DFT results

At the HSE level, CsLaMgTe2S in Cmc21, no. 36 shows a mean atomic volume of 39.0 A^3/atom.

According to GGA-PBEsol, the (0001) surface plane of Zr<sub>6</sub>Pb<sub>3</sub>C<sub>4</sub> in P-6m2 has a WF of 4.75 eV.